Calculated properties

Ta(NH3)Cp(CO)3 adsorbed on N-terminated ε-TaN(10-11) was studied in r²SCAN+rVV10//rev-vdW-DF2 (remark: the same calculation in rev-vdW-DF2 missed its lab check; some starts fell apart, so it may be short-lived), where its formation energy (against Ta(s), CH4(g), H2O(g), NH3(g) and H2(g)) equals 6.67 eV.
Within r²SCAN with half a core hole, an O atom (neighbours Zn at 1.96 Å (which has 4 O), Zn at 2.14 Å (4 O), In at 2.14 Å (6 O), In at 2.21 Å (3 O); 2.95 Å from the defect) at an O vacancy (charge 0; the missing O was bonded to 2 In and 1 Zn; nearest metals In at 1.6 Å, In at 1.9 Å, Zn at 3.4 Å, Zn at 3.4 Å and Zn at 3.5 Å) in InGaZnO₄ (amorphous, low density, 5.53 g/cm³) (remark: such values missed their lab check; a learned potential made the glass) is found to have a shift of the onset of the O K-edge absorption (relative to the same atom without the defect) of -0.10 eV and a shift of the centroid of the O K-edge absorption (relative to the same atom without the defect) of -0.31 eV.
Within HSE06 on r²SCAN+rVV10 geometries, wurtzite Al0.75Sc0.25N with Zn on 8.33% of the cation sites and Zr on 8.33% of the cation sites (stress-free, one quasi-random Al28Sc12Zr4Zn4N48 cell, uniform polarization reversal through the layered hexagonal structure) is found to have a calculated band gap (at the transition state) of 2.5 eV.
A gain peak (mostly the C-H stretch of CH3 bonded to N) in the infrared difference spectrum (after less before, reacting groups only, field normal to the surface, 20 cm-1 line width) of the step O-HfCl3* + Me2NNH2 → O-HfCl2(NHNMe2)* + HCl (earlier: HfCl4 binds at O-H and loses Cl as HCl) on α-cristobalite SiO₂(101) slab bearing 4.9 single silanols (≡Si-OH) per square nanometer of surface (1.6 nm² cell) was studied in r²SCAN+rVV10 (remark: not checked against measurements; the product may have lower forms), where its infrared intensity gained (per cell, as that of one line of the same height) equals 2.5 km/mol.